First-principles data

Compound  Symmetry  lab value  Functional  Result
BiRhSe  P213  density 10.47 g/cm³ (pyrite type, 298 K, ordered, X-ray density)  r²SCAN+rVV10  density 10.32 g/cm³; energy above competing phases -110 meV/atom; cohesive energy 4.19 eV/atom
CaAgVO4  Fdd2  -  r²SCAN+U  density 4.43 g/cm³; energy above competing phases 22 meV/atom